Simulation summary

- ReScSr2O6 (P21/c, #14): r2SCAN electron density of states mass 4.9 m_e, effective density of conduction states at 300 K 2.7e+20 per cm³, distance to the next conduction band of its spin 0.02 eV, hole mass 5.1 m_e, hole density of states mass 8.2 m_e, effective density of valence states at 300 K 5.9e+20 per cm³
- BaAg2S2 (I4/mmm): r2SCAN electron density of states mass 0.24 m_e, effective density of conduction states at 300 K 2.9e+18 per cm³, distance to the next conduction band 0.38 eV, hole mass 1.2 m_e, hole density of states mass 3.1 m_e, effective density of valence states at 300 K 1.4e+20 per cm³
- CrAlMgO4 spinel (Imma, #74): r2SCAN+U electron density of states mass 1.9 m_e, effective density of conduction states at 300 K 6.4e+19 per cm³, distance to the next conduction band of its spin 0.00 eV, hole mass 3.5 m_e, hole density of states mass 7.3 m_e, effective density of valence states at 300 K 4.9e+20 per cm³
- BaGeAs2 (I-42d, #122): r2SCAN+rVV10 electron density of states mass 0.87 m_e, effective density of conduction states at 300 K 2e+19 per cm³, distance to the next conduction band 0.61 eV, hole mass 0.30 m_e, hole density of states mass 0.33 m_e, effective density of valence states at 300 K 4.8e+18 per cm³
- TiCoMg30O32 (P4/mmm, #123): r2SCAN+U electron density of states mass 11 m_e, effective density of conduction states at 300 K 9.2e+20 per cm³, distance to the next conduction band of its spin 0.00 eV, distance to the conduction bottom of the other spin 0.58 eV, hole density of states mass 15 m_e, effective density of valence states at 300 K 1.4e+21 per cm³
- Ga2SbOCl7 (P21/m, #11): r2SCAN+rVV10 electron density of states mass 5.3 m_e, effective density of conduction states at 300 K 3e+20 per cm³, distance to the next conduction band 0.00 eV, hole mass 3.3 m_e, hole density of states mass 4.6 m_e, effective density of valence states at 300 K 2.5e+20 per cm³
- BaMg3C4O12 (R32, #155): r2SCAN electron density of states mass 3.7 m_e, effective density of conduction states at 300 K 1.8e+20 per cm³, distance to the next conduction band 0.10 eV, hole mass 12 m_e, hole density of states mass 8.9 m_e, effective density of valence states at 300 K 6.7e+20 per cm³
- Ru2NiSrO8 (C2/m, #12): r2SCAN+U electron density of states mass 3.9 m_e, effective density of conduction states at 300 K 1.9e+20 per cm³, distance to the next conduction band of its spin 0.05 eV, hole mass 5.7 m_e, hole density of states mass 5.6 m_e, effective density of valence states at 300 K 3.3e+20 per cm³
- Cs3CeBi2S6 (C2/m): r2SCAN+rVV10 electron density of states mass 0.96 m_e, effective density of conduction states at 300 K 2.4e+19 per cm³, distance to the next conduction band of its spin 0.21 eV, distance to the conduction bottom of the other spin 0.01 eV, hole density of states mass 20 m_e, effective density of valence states at 300 K 2.3e+21 per cm³
- Rb2CuAuBr2Cl4 (I4/mmm): r2SCAN+rVV10 electron density of states mass 1.8 m_e, effective density of conduction states at 300 K 5.8e+19 per cm³, distance to the next conduction band 3.20 eV, hole mass 0.34 m_e, hole density of states mass 1.1 m_e, effective density of valence states at 300 K 2.8e+19 per cm³
- K3RbO2 (P-4m2, #115): r2SCAN electron density of states mass 0.40 m_e, effective density of conduction states at 300 K 6.4e+18 per cm³, distance to the next conduction band 1.13 eV, hole mass 4.9 m_e, hole density of states mass 5.1 m_e, effective density of valence states at 300 K 2.9e+20 per cm³
- Tl2AtBr (R-3m, #166): r2SCAN+rVV10 electron density of states mass 0.36 m_e, effective density of conduction states at 300 K 5.3e+18 per cm³, distance to the next conduction band 1.68 eV, hole mass 0.40 m_e, hole density of states mass 0.65 m_e, effective density of valence states at 300 K 1.3e+19 per cm³
- Fe2Na3O6 (C2, #5): r2SCAN+U electron density of states mass 12 m_e, effective density of conduction states at 300 K 1e+21 per cm³, distance to the next conduction band of its spin 0.13 eV, hole mass 8.4 m_e, hole density of states mass 11 m_e, effective density of valence states at 300 K 8.9e+20 per cm³
- Rb2VO8P2 (P212121, #19): r2SCAN+U electron density of states mass 15 m_e, effective density of conduction states at 300 K 1.5e+21 per cm³, distance to the next conduction band of its spin 0.00 eV, distance to the conduction bottom of the other spin 0.71 eV, hole mass 28 m_e, hole density of states mass 11 m_e
- ScMgLiBr6 (P-31c, #163): r2SCAN+rVV10 electron density of states mass 13 m_e, effective density of conduction states at 300 K 1.1e+21 per cm³, distance to the next conduction band 0.00 eV, hole mass 1.4 m_e, hole density of states mass 2.5 m_e, effective density of valence states at 300 K 9.9e+19 per cm³
- C15H12BrNO (P21, #4): r2SCAN+rVV10 electron density of states mass 14 m_e, effective density of conduction states at 300 K 1.3e+21 per cm³, distance to the next conduction band 0.00 eV, hole mass 3.2 m_e, hole density of states mass 4.7 m_e, effective density of valence states at 300 K 2.6e+20 per cm³
- Co2CaF6 (P-31m, #162): r2SCAN+U electron density of states mass 22 m_e, effective density of conduction states at 300 K 2.5e+21 per cm³, distance to the next conduction band of its spin 0.00 eV, distance to the conduction bottom of the other spin 0.55 eV, hole mass 16 m_e, hole density of states mass 13 m_e
- Ba2BiFeO5 (Cmc21): r2SCAN+U electron density of states mass 11 m_e, effective density of conduction states at 300 K 9.1e+20 per cm³, distance to the next conduction band of its spin 0.00 eV, hole mass 5.6 m_e, hole density of states mass 7.0 m_e, effective density of valence states at 300 K 4.6e+20 per cm³
- Li3Pu2Cl8 (P-1): r2SCAN electron density of states mass 17 m_e, effective density of conduction states at 300 K 1.8e+21 per cm³, distance to the next conduction band of its spin 0.29 eV, distance to the conduction bottom of the other spin 1.91 eV, hole density of states mass 17 m_e, effective density of valence states at 300 K 1.8e+21 per cm³
- KLiPbF6 (P-31c): r2SCAN electron density of states mass 1.2 m_e, effective density of conduction states at 300 K 3.4e+19 per cm³, distance to the next conduction band 0.11 eV, hole mass 23 m_e, hole density of states mass 45 m_e, effective density of valence states at 300 K 7.5e+21 per cm³
- pyrochlore yttrium ruthenate: r2SCAN electron density of states mass 1.2 m_e, effective density of conduction states at 300 K 3.3e+19 per cm³, distance to the next conduction band of its spin 0.26 eV, hole mass 2.1 m_e, hole density of states mass 2.0 m_e, effective density of valence states at 300 K 7e+19 per cm³
- TiNiLa2O6 (P21/c, #14): r2SCAN+U electron density of states mass 9.9 m_e, effective density of conduction states at 300 K 7.8e+20 per cm³, distance to the next conduction band of its spin 0.00 eV, hole mass 6.7 m_e, hole density of states mass 11 m_e, effective density of valence states at 300 K 9e+20 per cm³
- Pt4Cu3CaO12 (Im-3, #204): r2SCAN electron density of states mass 2.4 m_e, effective density of conduction states at 300 K 9.5e+19 per cm³, distance to the next conduction band of its spin 0.00 eV, hole mass 2.8 m_e, hole density of states mass 10 m_e, effective density of valence states at 300 K 8e+20 per cm³
- EuMgC2O6 (R-3, #148): r2SCAN electron density of states mass 0.70 m_e, effective density of conduction states at 300 K 1.5e+19 per cm³, distance to the next conduction band of its spin 0.22 eV, distance to the conduction bottom of the other spin 0.14 eV, distance to the next valence band of its spin 0.00 eV
- PdCuSbSe3 (P212121, #19): r2SCAN electron density of states mass 0.85 m_e, effective density of conduction states at 300 K 2e+19 per cm³, distance to the next conduction band 0.41 eV, hole mass 0.88 m_e, hole density of states mass 2.5 m_e, effective density of valence states at 300 K 9.6e+19 per cm³
- MgMnO5P (Cc, #9): r2SCAN+U electron density of states mass 3.9 m_e, effective density of conduction states at 300 K 1.9e+20 per cm³, distance to the next conduction band of its spin 1.19 eV, hole mass 3.5 m_e, hole density of states mass 10 m_e, effective density of valence states at 300 K 8.1e+20 per cm³
- C10H13Cl3CoN4 (Cc): r2SCAN+rVV10 electron density of states mass 4.6 m_e, effective density of conduction states at 300 K 2.5e+20 per cm³, distance to the next conduction band of its spin 0.00 eV, distance to the conduction bottom of the other spin 0.70 eV, hole mass 36 m_e, hole density of states mass 10 m_e
- Sr2LuSbO6 (C2/m): r2SCAN electron density of states mass 0.40 m_e, effective density of conduction states at 300 K 6.4e+18 per cm³, distance to the next conduction band 1.68 eV, hole mass 1.7 m_e, hole density of states mass 2.7 m_e, effective density of valence states at 300 K 1.1e+20 per cm³
- CoAgSe2 (R3m, #160): r2SCAN electron density of states mass 1.2 m_e, effective density of conduction states at 300 K 3.3e+19 per cm³, distance to the next conduction band 1.41 eV, hole mass 1.4 m_e, hole density of states mass 2.3 m_e, effective density of valence states at 300 K 8.5e+19 per cm³
- CsIr(SO4)2 (C2/m): r2SCAN electron density of states mass 7.1 m_e, effective density of conduction states at 300 K 4.7e+20 per cm³, distance to the next conduction band 0.48 eV, hole mass 2.9 m_e, hole density of states mass 8.9 m_e, effective density of valence states at 300 K 6.6e+20 per cm³
- RhAlF6 (R-3, #148): r2SCAN electron density of states mass 13 m_e, effective density of conduction states at 300 K 1.1e+21 per cm³, distance to the next conduction band 0.12 eV, hole mass 9.6 m_e, hole density of states mass 17 m_e, effective density of valence states at 300 K 1.8e+21 per cm³
- MnLaRbS3 (Cmcm, #63): r2SCAN+rVV10 electron density of states mass 3.1 m_e, effective density of conduction states at 300 K 1.4e+20 per cm³, distance to the next conduction band of its spin 0.16 eV, hole mass 3.0 m_e, hole density of states mass 3.1 m_e, effective density of valence states at 300 K 1.4e+20 per cm³